Simulation summary

Calculations on Al2Ga3N3As2 in C2 with PBEsol+D3 yield a calculated smallest direct gap of 1.173 eV.
With HSE06, we obtain for MgCd5S3Te3 in P3m1 (lattice fixed to that of MgZn5S3Te3) a calculated smallest direct gap of 1.075 eV.
Calculations on the indium gallium selenide InGa2Se3 in C2/m with r2SCAN+D3(BJ) yield a density ρ of 5.178 g/cm³, a mean nearest-neighbour distance of 2.480 Å, a lattice parameter a of 16.87 Å, a b lattice parameter of 3.835 Å, a cell length c of 10.08 Å and a ∠(a, c) of the conventional cell of 105.0 degrees.
Calculations on the barium strontium thallium iodide BaSrTl2I6 in R3 with mBEEF yield a m_e* of 1.33 m₀.
Calculations on the Ba-Zn-Ga compound BaZnGa2 in Cmcm with r2SCAN yield an enthalpy of formation of -0.42 eV/atom.
Calculations on NaIF6 in R-3m with r2SCAN yield a calculated band-gap energy of 4.10 eV.
Calculations on the scandium lithium oxide ScLiO2 in P63/mmc with AM05 yield an enthalpy of formation of -2.91 eV/atom.
Calculations on the Ag-Cu-Al compound Ag2CuAl3 in P4/mmm with SevenNet-l3i5 (machine-learned potential) (remark: doubtful: it relaxed to a cell whose proportions differ from the given one's by over 8%) yield a volume per atom of 15.7 Å³ per atom.
Calculations on the manganese oxide Mn3O in P6322 (lattice fixed to that of Mn3N) with HSE06 yield a calculated band-gap energy of 0.00 eV.
Calculations on Ti2Ag in I4/mmm (+1.5% uniaxial strain along [100], other dimensions held) with HSE06 yield an average DOS within approximately ±0.2 eV of the Fermi level of 0.371 states/eV per atom and an average band velocity magnitude at E_F of 5.281 10⁵ m/s.
Calculations on YRh2B2C in I4/mmm with PET-OMat-S (machine-learned potential) (remark: without LO-TO splitting) yield an ω_max(Γ) of 1254 cm^-1.
With PET-OMat-S (machine-learned potential), we obtain for the Cu-Zn-Ga compound Cu4ZnGa3 in R-3m an enthalpy of formation of -0.02 eV/atom.
With HSE06, we obtain for KNaPH in P3m1 (uniaxially strained by +3% along [11-20], zero transverse strain) a calculated band-gap energy of 1.72 eV.
With mBEEF, we obtain for the vanadium iron sulfide VFe5S8 in Pm (at a pressure of 10 GPa) an average DOS within approximately ±0.4 eV of the Fermi level of 0.515 states/eV per atom.
With PET-OMat-S (machine-learned potential), we obtain for the cobalt aluminum indium oxide Co2AlInO8 in P-1 a lowest optical phonon frequency at Γ (imaginary shown as negative) of 115.6 cm^-1.
Calculations on SrLiSeF in P4/nmm with RPA@r2SCAN (remark: doubtful: it includes the strain energy of another functional's geometry) yield an enthalpy of formation of -2.72 eV/atom.